* MgMnBr5 in P1: r2SCAN+rVV10 crystallographic density D_x 4.11 g/cm³, E_hull (compound itself excluded from the hull) 66 meV atom⁻¹, cohesive energy per atom 3.02 eV/atom
* SrAg2Br4 in I422, no. 97: r2SCAN+rVV10 net magnetization 0.00 Bohr magnetons per atom
* Ca2ZnH6 in Fm-3m, gap: own, wavelength: 589, thickness: 500: r2SCAN with independent particles and LDA's gap electronic contribution to the relative permittivity at the independent-particle level 6.93
* TlCrSn2S6 in P-31m, no. 162: r2SCAN+rVV10 m*_DOS,e 1.75 m₀, smallest principal value of the conduction-band effective mass tensor 0.60 m₀, largest principal value of the conduction-band effective mass tensor 6.78 m₀, energy of the next band above the CBM at the same k-point, relative to the CBM 0.35 eV, hole DOS mass 1.25 m₀, effective hole mass m_h* along the direction of smallest mass 0.48 m₀
* BaPt4Sb12 in Im-3, no. 204: DFT-r2SCAN volume 26.2 Å3/atom
* La2Pt2In in P4/mbm, no. 127: DFT-r2SCAN charge-current spin polarization P_j (majority spin positive) 0.0 %, smallest principal plasma frequency 3.60 eV, highest Drude plasma frequency along any direction 4.07 eV, ρλ product 17.2 10⁻¹⁶ Ω m², ρ × λ (best axis) 16.2 10⁻¹⁶ Ω m², resistivity scaling figure of merit ρ_0 × λ (worst axis) 17.8 10⁻¹⁶ Ω m²
* Rh2CoGa in P4/mmm, no. 123: DFT-r2SCAN volume 13.2 Å3/atom
* CsPd2As2 in C2/m: phonons alone in r2SCAN, at 300 K electron mean free path λ at 300 K (r2SCAN) 5.8 nm
* YBiSb2O8 in C2, no. 5: G0W0 with spin-orbit coupling theoretical energy gap 4.29 eV
* LuAlF6 in P312, no. 149: DFT-r2SCAN volume 12.5 Å3/atom
* RbKAu2 in R-3m, no. 166: DFT-r2SCAN volume 39.4 Å3/atom
* Sr2BiNbO6 in R3: r2SCAN, an upper bound potential well depth ΔE of the polar state 18.8 meV atom⁻¹, polarisation switching energy barrier E_b 39.5 meV atom⁻¹